Simulation summary

Calculations on the gas-phase reaction TaCl5(py) → TaCl5 + pyridine (py: pyridine) with r2SCAN-D4//PBE0-D3(BJ) (remark: not checked against measurements) yield an enthalpy of bond dissociation at 298 K of 113.7 kJ mol⁻¹.
With PBEsol, we obtain for polar orthorhombic (Pca21) HfO2 with Ce on 6.25% of the cation sites ((111) layer under equibiaxial strain of -1%, one Hf30Ce2O64 special quasi-random cell, domain-wall-free switching with interchange of spacer and polar sublayers) (remark: not checked against measurements) an energy difference between the reversed and initial states at fixed dopant positions of 0.0 meV per formula unit and a P_s along c (ΔP/2) of 53.2 μC/cm2.
With RPBE on r2SCAN+rVV10 geometries, we obtain for one In atom on suspended single-layer h-BN with a 21.8° tilt GB made of 5-7 rings, N-N bonded (remark: not checked against measurements; from below, a trap on the path costs more to leave) an E_a for penetration of the sheet from above, from the landing site of 4.46 eV and a bottom-to-top penetration barrier (E_b) from the as-landed adsorbed state of 4.10 eV.
With optB88-vdW//r2SCAN+rVV10, we obtain for Mo(CO)6 adsorbed on a full inhibitor layer of HCOOH (bound by HCOOH + NH2* → CHO2* + NH3; 4.3 per nm²) on amorphous Si3N4 with 4.3 NH2 and 4.3 NH per nm² (1.16 nm² cell) (remark: not checked against measurements; one patch of a glass that a learned potential made; the slab has a lower form) a molecular adsorption energy (negative if bound) of -0.71 eV.
Calculations on the reaction cyclo[C(CH2CH3)CH2CHCHCHCH]* → PhEt* + H* on Mo(321) (PhEt: ethylbenzene) with optB88-vdW//rev-vdW-DF2 (remark: the same calculation in rev-vdW-DF2 missed its lab check) yield an E_a from the adsorbed reactant of 0.25 eV.
With r2SCAN, we obtain for an In atom (with a share of the trapped electrons; neighbours O at 2.13, 2.23, 2.32 and 2.64 Å; nearest metal In at 2.88 Å; 2.04 Å from the defect) at an O vacancy holding one H (charge -1; as H on metal; the missing O was bonded to 4 In; nearest metals In at 2.0 Å, In at 2.1 Å, In at 2.2 Å, In at 2.8 Å and Ga at 3.3 Å) in amorphous In-Ga oxide (In:Ga = 1:2) (remark: such values missed their lab check, which had only other elements; a learned potential made the glass; metals trap two of the electrons, and in HSE06 such forms are almost never as stable as charge +1; the sign means little, as η is near 1) a ¹¹⁵In quadrupolar coupling constant C_Q of 269 MHz and an EFG asymmetry parameter η of 0.94.
Calculations on an isolated pair of neutral B and Mo atoms (lowest electronic state found, head-on collision, by centre-of-mass energy) with scalar-relativistic PBE0 (remark: not checked against measurements) yield a minimum interatomic separation R_min in a collision at 1000 eV of 0.3789 Å and a minimum interatomic separation R_min in a collision at 3000 eV of 0.2359 Å.
Calculations on the removal of CO from gaseous Co(SiH3)(CO)2 to leave Co(SiH3)(CO) with r2SCAN-D4//ωB97X-D3(BJ) (remark: not checked against measurements; a ground state's spin is unsure) yield a dissociation energy at 0 K of 1.32 eV.